Calculations on C18H17BrOTi (No. 2) with r²SCAN+rVV10 yield a calculated Eg of 2.5 eV. Calculations on C8H18BrLiN2O4 (Fdd2) with r²SCAN+rVV10 yield a per-atom electron population of the occupied C(2p) states of 2.7, a normalized first moment of the occupied C 2p projected density of states about the VBM of -5.42 eV, a per-atom electron population of the occupied O(2p) states of 4.8, a normalized first moment of the occupied O 2p projected density of states about the VBM of -3.24 eV, a per-atom electron population of the occupied N(2p) states of 3.0 and a normalized first moment of the occupied N 2p projected density of states about the VBM of -6.78 eV. With HSE06, we obtain for C7H9NO6S (No. 2) a calculated Eg of 4.3 eV. Calculations on CaO5SiSn (No. 15) with r²SCAN yield an energy offset between the first and second valence bands of 0.27 eV.